- ZrWMo2Se2Te6 [Pm]: r2SCAN+rVV10 average DOS within approximately ±0.4 eV of the Fermi level 0.352 states/eV per atom
- PbSiGe₂ [P3m1], (0001) biaxial strain, ε = +1.6%: PBE average DOS within approximately ±0.4 eV of the Fermi level 0.170 states/eV per atom, energy relative to the unstrained structure 4.182 meV atom⁻¹, ⟨σ∥⟩ (tension positive) 1.547 GPa
- V₄AlTe₈ [F4̄3m]: r2SCAN average DOS within approximately ±0.4 eV of the Fermi level 0.352 states/eV per atom, spin polarization near the Fermi level 78.82 %, highest spin magnetic moment among all atomic sites 1.940 μB
- WCrO₄ [P4̄2₁m], (110) biaxial strain, ε = +3%: PBEsol average DOS within approximately ±0.4 eV of the Fermi level 0.205 states/eV per atom, highest spin magnetic moment among all atomic sites 1.597 μB, energy relative to the unstrained structure 30.03 meV atom⁻¹, ⟨σ∥⟩ (tension positive) 15.12 GPa